Crystal & System & Method & Remark & Result \\
\hline
bare Ru(0001) & tris(tert-butoxy)(hydroxy)silane adsorbed on a full inhibitor layer of butanethiol (bound by BuSH → C4H9S* + ½ H2; 5.7 per nm²), 1.57 nm² cell & r2SCAN+rVV10 & - & nearest-neighbour distance from the molecule's O to inhibitor H 2.38 Å; vertical position of the precursor's Si atom relative to the topmost non-hydrogen atom of the unperturbed layer, positive above 2.7 Å; net QTAIM (Bader) charge of the adsorbed species 0.01 e \\
pristine (100) surface of TiN & MoO2Cl2 adsorbed on a full inhibitor layer of p-toluidine (bound by toluidine → C7H8N* + ½ H2; 5.6 per nm²), less one molecule per cell,, 1.78 nm² surface unit cell & r2SCAN+rVV10 & it binds more strongly between the inhibitors & nearest-neighbour distance from the molecule's O to inhibitor H 2.46 Å; vertical position of the precursor's Mo atom relative to the topmost non-hydrogen atom of the unperturbed layer, positive above 2.4 Å; net QTAIM (Bader) charge of the adsorbed species -0.35 e \\